Simulation summary

Calculations on a C substitutional on As in ZB gallium(III) arsenide with r2SCAN with HSE06 band edges (remark: this method missed its lab check) yield a highest thermodynamically stable charge state of 0.00 e and a lowest stable defect charge state of -1 e.